Computed values

* CaBi2NbO6 (R3): DFT (r2SCAN) calculated density 7.452 g/cm^3, mean NN distance 2.121 angstrom, unit-cell edge length a 6.023 angstrom, cell parameter along the c axis 13.77 angstrom, ⟨d_NN⟩ (Nb site, 6-fold coordination) 2.053 angstrom
* Au8AgSn2 (C2/m): OFR2 (remark: doubtful: it includes the strain energy of another functional's geometry) formation energy from the elements 0.0 eV atom⁻¹
* CBrN (I4mm), at 4 GPa: HSE06+D3 atomic volume 20 Å³/atom
* 2H-NbS2 (P63/mmc), +2.25% biaxial strain in the (0001) plane: r2SCAN+D3(BJ) strain perpendicular to the (0001) plane -1.106 %
* D019 Fe3Ga: WC magnetic moment per atom 1.6 μB per atom
* Li3CrH6 (C2/m): PET-OMat-S (machine-learned potential) arithmetic mean of the Voigt and Reuss shear moduli 23.45 GPa, Young's modulus (Voigt–Reuss–Hill average) 59.61 GPa, ν_VRH 0.271, longitudinal sound velocity v_l (polycrystalline) 6.893 km/s, transverse sound velocity v_t of the polycrystalline aggregate 3.865 km/s, Debye characteristic temperature from elastic data 631.5 K
* Cu6Hf2TiAs6 (P-31m): hybrid DFT (HSE06) (remark: doubtful: it includes the strain energy of another functional's geometry) formation energy from the elements -0.5 eV atom⁻¹
* Cu2HgTiS4 (I-42m), +2.25% uniaxial strain along [100]: DFT (r2SCAN) atomic volume 20 Å³/atom